DFT results

[PET-OMat-S (machine-learned potential)] ordered SnZnSe1.5Te0.5 in Pmmm: lowest zone-centre optic mode frequency (negative when imaginary) = -86.97 cm^-1